Calculated properties

reaction of adsorbed Rh(acac) with adsorbed O to give adsorbed Rh and adsorbed CH3C(O)2CHC(CH3)O on Rh(100), acac: acetylacetonate; RPBE//rev-vdW-DF2; ΔE‡ from the separately adsorbed reactants: 1.43 eV